rVV10 gives a sheet of Ge3S2I2 (space group C2/m) (1 layer) a computed bandgap of 1.35 eV.
DFT-HSE06 gives the (110) surface of MnFe2Ga (space group Fm-3m) (7.9 Å film) (remark: not the ground state) a computed bandgap of 0.00 eV.